First-principles data

YAuO2 (R-3m) by DD-r²SCANH with spin-orbit coupling => calculated E_gap 3.94 eV